PBEsol run on ZrAgAl in P-62m finished: C33 = 172.6 GPa, C44 = 76.78 GPa, Poisson's ratio (Hill) = 0.303, polycrystalline longitudinal sound velocity = 5.393 km s⁻¹, S-wave velocity of the polycrystalline material = 2.866 km s⁻¹, Θ_D (elastic) = 361.7 K